| crystal | case | method | remark | Bader charge on Mo in the ground state [e] | atoms-in-molecules (AIM) charge on Mo with the core vacancy present and its charge counted [e] | CLS_max − CLS_min for Mo 3d5/2 over like atoms (initial state) [eV] |
|---|---|---|---|---|---|---|
| Mo(110) with one threefold-site O atom per two top-layer Mo atoms (2×1 periodicity) | surface Mo atom (bonded to O and 10 Mo, and to F of the adsorbate; 1.1 Å below the adsorbate-free surface's top heavy atom; one of 4 alike) beside reacted F2 (split into 2 × F (on Mo)), adsorbate coverage of 0.89 per nm² | r2SCAN on r2SCAN+rVV10 geometries | other products may be lower | 0.53 | 0.09 | 0.13 |